Computed values

compound, symmetry, system, theory, remark, density of states within about 0.2 eV of the Fermi level [states/eV per atom]
PdAu, #166, uniaxial strain ε = +1.2% along [1-100], r2SCAN meta-GGA, "doubtful: the average over energy may be far from the value at the Fermi level itself, and can even change the other way", 0.591